NiO (R-3m, rhombohedral), neutral H interstitial (H_i), supercell size: 28 atoms / DFT (PBEsol) (remark: doubtful: the moment doesn't fit the electron count, so bands are partly filled on this k-mesh) / total magnetic moment per cell 0.803 μB / largest on-site spin moment 1.261 μB
ZrK2O3 (Pnma, orthorhombic), neutral native O interstitial (O_i), supercell size: 24 atoms / r2SCAN meta-GGA / theoretical largest energy gap near the Fermi level 4.219 eV / theoretical electronic gap between occupied and empty levels 4.219 eV
InGaNAs (P3m1), (11-20) surface, 3.8 Å film / PET-MAD-S 1.6 (machine-learned potential) / surface energy σ 0.49 J/m^2
ordered Na0.5Li0.5AlO2 (010) surface (C2/m, monoclinic), 4.3 Å thick layer / DFT (PBEsol) / valence band maximum below the vacuum level 4.97 eV
theta-Al2O3 (100) surface, 11.6 Å thick layer / r2SCAN meta-GGA / valence band maximum below the vacuum level 7.23 eV
TlMo3Se3 (0001) surface (P63/m, hexagonal), 6.7 Å thick layer / WC (remark: doubtful: it includes the strain energy of another functional's geometry) / surface energy σ 1.10 J/m^2
ordered Sn0.5Ge0.5SSe (Pm, monoclinic), two-dimensional crystal, 4 layers thick / PBE+D3(BJ) (remark: doubtful) / electron work function 5.35 eV
ordered Ga0.5Al0.5P0.625As0.375 (Cm, monoclinic), Si substituting for P (Si_P) (site 2 of 5), 1 of 10 replaced / r2SCAN meta-GGA / substitutional energy 2.34 eV